First-principles data

compound & system & method & remark & bond dissociation energy (BDE) at 0 K [eV] \\
\hline
unimolecular decomposition of AlH3(AsH3)(g) to AlH2(AsH3)(g) and H(g) & - & PBE0-D3(BJ)//ωB97X-D3(BJ) & not checked against measurements & 3.38 \\
gas-phase dissociation MoCp(OH) → Mo(OH) + Cp & - & CCSD(T)//ωB97X-D3(BJ) & not checked against measurements; some of this molecule's thresholds have a large triples correction & 4.26 \\
removal of N2 from gaseous Ru(CO)(N2) to leave Ru(CO) & - & PBE0-D3(BJ)//ωB97X-D3(BJ) & not checked against measurements & 0.96 \\
unimolecular decomposition of NbO(NH2)(g) to Nb(NH2)(g) and O(g) & - & r2SCAN-D4//ωB97X-D3(BJ) & not checked against measurements & 7.32 \\
removal of AsH3 from gaseous ScCl3(AsH3) to leave ScCl3 & - & CCSD(T)//ωB97X-D3(BJ) & not checked against measurements & 0.83 \\
unimolecular decomposition of MoI2(g) to MoI(g) and I(g) & - & ωB97M-V//ωB97X-D3(BJ) & not checked against measurements & 2.46 \\
gas-phase dissociation SiMe(NC4H8) → SiMe + NC4H8 & ligand: pyrrolidino & B2GP-PLYP-D3(BJ)//ωB97X-D3(BJ) & not checked against measurements & 4.00 \\
unimolecular decomposition of SiF(OSiH3)(g) to Si(OSiH3)(g) and F(g) & - & r2SCAN-D4//ωB97X-D3(BJ) & not checked against measurements & 6.46 \\
the gas-phase dissociation InCl2(Me-amd) → InCl2 + Me-amd & Me-amd: N,N'-dimethylacetamidinato & ωB97M-V//ωB97X-D3(BJ) & not checked against measurements & 3.53 \\
removal of NH2 from gaseous WO(NH2)2 to leave WO(NH2) & - & CCSD(T)//ωB97X-D3(BJ) & not checked against measurements; some of this molecule's thresholds have a large triples correction & 4.62 \\
the gas-phase dissociation RuO2I2 → RuOI2 + O & - & B2GP-PLYP-D3(BJ)//ωB97X-D3(BJ) & not checked against measurements; a ground state's spin is unsure & 4.57 \\
removal of NO from gaseous Ir(CO)(NO) to leave Ir(CO) & - & CCSD(T)//ωB97X-D3(BJ) & not checked against measurements; some of this molecule's thresholds have a large triples correction & 2.61 \\